DFT results

| Compound | Symmetry | Functional | Result | measured |
|---|---|---|---|---|
| beta-Al2TiO5 | Cmcm | r2SCAN | modulus of rigidity (G) 105 GPa; Young's modulus E 268 GPa; Poisson ratio (ν) 0.28; mass per unit volume 3.72 g/cc; modulus of hydrostatic compression 200 GPa; universal anisotropy index A^U 0.32 | Young's modulus = 17 GPa (ceramic), Poisson's ratio = 0.2, density = 3.67 g/cm³ (orthorhombic, 298 K) |
| Ac₂BiHO | I4̄m2 | r2SCAN | percentage of solar radiation absorbed by an opaque slab 66 %; light transmittance τv of a 10 nm layer 37 %; spectral width of the hyperbolic regime 0.00 eV; mean interband ε″ (800–2500 nm) 1.3 | - |
| Pd₈SnAs₂ | C2/m | r2SCAN | mean Pd Bader volume 16.1 Å3; mean Sn Bader volume 16.2 Å3; mean As Bader volume 14.1 Å3 | - |
| Ba4SnP | P4/mmm | r2SCAN | phosphorus 3p occupation number per atom 4.9; band center ε_3p − EF of occupied P states -2.38 eV | - |
| BiSc₃(BO₃)₄ | R32 | r2SCAN shifted to the HSE06 gap | n(E ⊥ c) at 589 nm 1.97; refractive index at 589 nm for light polarized along c 1.90 | - |
| Ir₂PtZn₆ | P6/mmm | r2SCAN | real part of the relative permittivity at 633 nm -6.7; imaginary permittivity ε″ at 633 nm 12 | - |
| Co₂Zn | I4/mmm | r2SCAN | avg. Bader charge (Co) -0.05 e; avg. Bader charge (Zn) 0.10 e | - |
| BaSr₄Cu₂N₄ | P4/ncc | r2SCAN | avg. Bader charge (Ba) 1.33 e; avg. Bader charge (Sr) 1.39 e; avg. Bader charge (Cu) 0.04 e; avg. Bader charge (N) -1.75 e | - |